Simulation summary

Task: estimate the r²SCAN result for Ni8SbP2 [C2/m].
Answer: Ni 3d contribution to N(EF) in states per eV per Ni atom 0.46, Sb 5s contribution to N(EF) in states per eV per Sb atom 0.044, Sb 5p contribution to N(EF) in states per eV per Sb atom 0.33 and P 3p contribution to N(EF) in states per eV per P atom 0.23

Q: What does r²SCAN give for Y6Mg23Te [Fm-3m]?
A: The Y 4d contribution to N(EF) in states per eV per Y atom is 1.37, the Te 5s contribution to N(EF) in states per eV per Te atom is 0.016 and the Te 5p contribution to N(EF) in states per eV per Te atom is 0.046.

Task: estimate the r²SCAN result for CeTc4P2 [Cmmm].
Answer: Ce 5d contribution to N(EF) in states per eV per Ce atom 0.21, Ce 4f contribution to N(EF) in states per eV per Ce atom 3.16, Tc 4d contribution to N(EF) in states per eV per Tc atom 0.44 and P 3p contribution to N(EF) in states per eV per P atom 0.059

Task: estimate the r²SCAN result for SrNi2Si [P63/mmc].
Answer: Sr 4d contribution to N(EF) in states per eV per Sr atom 0.32, Ni 3d contribution to N(EF) in states per eV per Ni atom 0.53 and Si 3p contribution to N(EF) in states per eV per Si atom 0.41

Q: What does r²SCAN+rVV10 give for Fr2LiEuAt6 [Fm-3m]?
A: The Eu 5d contribution to N(EF) in states per eV per Eu atom is 0.023, the Eu 4f contribution to N(EF) in states per eV per Eu atom is 2.24 and the At 6p contribution to N(EF) in states per eV per At atom is 0.88.

Q: What does r²SCAN give for Zr5AlPb2 [I4/mcm]?
A: The Zr 4d contribution to N(EF) in states per eV per Zr atom is 1.17, the Al 3p contribution to N(EF) in states per eV per Al atom is 0.16, the Pb 6s contribution to N(EF) in states per eV per Pb atom is 0.012 and the Pb 6p contribution to N(EF) in states per eV per Pb atom is 0.13.

Task: estimate the r²SCAN result for V4C3 [Cmmm].
Answer: V 3d contribution to N(EF) in states per eV per V atom 0.97 and C 2p contribution to N(EF) in states per eV per C atom 0.095

Task: estimate the r²SCAN result for TaNb3Ru4 [P4/mmm].
Answer: Ta 5d contribution to N(EF) in states per eV per Ta atom 0.42, Nb 4d contribution to N(EF) in states per eV per Nb atom 1.00 and Ru 4d contribution to N(EF) in states per eV per Ru atom 0.71

Q: What does r²SCAN give for LiMgPd4Sn2 [R-3m]?
A: The Pd 4d contribution to N(EF) in states per eV per Pd atom is 0.25, the Sn 5s contribution to N(EF) in states per eV per Sn atom is 0.081 and the Sn 5p contribution to N(EF) in states per eV per Sn atom is 0.56.

Task: estimate the r²SCAN result for Ca2Ni3Rh [R-3m].
Answer: Ca 3d contribution to N(EF) in states per eV per Ca atom 0.097, Ni 3d contribution to N(EF) in states per eV per Ni atom 0.71 and Rh 4d contribution to N(EF) in states per eV per Rh atom 0.55

Task: estimate the r²SCAN result for Co5NiPt2 [Pbam].
Answer: Co 3d contribution to N(EF) in states per eV per Co atom 0.95, Ni 3d contribution to N(EF) in states per eV per Ni atom 0.72 and Pt 5d contribution to N(EF) in states per eV per Pt atom 0.28

Task: estimate the r²SCAN result for Gd4Ni2Zn3 [P2/m].
Answer: Gd 5d contribution to N(EF) in states per eV per Gd atom 0.74, Gd 4f contribution to N(EF) in states per eV per Gd atom 0.039, Ni 3d contribution to N(EF) in states per eV per Ni atom 0.28 and Zn 3d contribution to N(EF) in states per eV per Zn atom 0.008

Q: What does r²SCAN+rVV10 give for Mg2In3Bi2 [C2/m]?
A: The In 5s contribution to N(EF) in states per eV per In atom is 0.11, the In 5p contribution to N(EF) in states per eV per In atom is 0.29, the Bi 6s contribution to N(EF) in states per eV per Bi atom is 0.040 and the Bi 6p contribution to N(EF) in states per eV per Bi atom is 0.37.

Task: estimate the r²SCAN result for Y2In3Ga3 [Pmmm].
Answer: Y 4d contribution to N(EF) in states per eV per Y atom 0.51, In 5s contribution to N(EF) in states per eV per In atom 0.082, In 5p contribution to N(EF) in states per eV per In atom 0.24, Ga 4s contribution to N(EF) in states per eV per Ga atom 0.11 and Ga 4p contribution to N(EF) in states per eV per Ga atom 0.26

Q: What does r²SCAN give for La2FeCo2 [Immm]?
A: The La 5d contribution to N(EF) in states per eV per La atom is 0.68, the La 4f contribution to N(EF) in states per eV per La atom is 0.078, the Fe 3d contribution to N(EF) in states per eV per Fe atom is 0.61 and the Co 3d contribution to N(EF) in states per eV per Co atom is 0.62.

Q: What does r²SCAN give for YRhSn3 [I4mm]?
A: The Y 4d contribution to N(EF) in states per eV per Y atom is 0.38, the Rh 4d contribution to N(EF) in states per eV per Rh atom is 0.29, the Sn 5s contribution to N(EF) in states per eV per Sn atom is 0.052 and the Sn 5p contribution to N(EF) in states per eV per Sn atom is 0.21.